Computed values

Q: What does PBEsol give for Al1 Co4 Ga1 Zr4 (C2/m) (remark: doubtful: it relaxed to a cell whose proportions differ from the given one's by over 8%)?
A: The average DOS within approximately ±0.4 eV of the Fermi level is 0.943 states/eV per atom and the ΔH_mix relative to Zr2Co2Al (Immm) and Zr2Co2Ga (Immm) is -0.298 meV per atom.